{"formula": "Bi4SnSiO10", "sg": "Cm", "xc": "MACE-MPA-0 (machine-learned potential)", "Voigt–Reuss–Hill shear modulus [GPa]": 36.09, "isotropic Young's modulus in the Voigt–Reuss–Hill (VRH) scheme [GPa]": 85.79, "maximum zone-centre phonon frequency ω_max of the modelled cell [cm⁻¹]": 837.2, "VRH Poisson's ratio": 0.189, "isotropic aggregate V_P [km/s]": 3.527, "polycrystalline transverse sound velocity [km/s]": 2.185}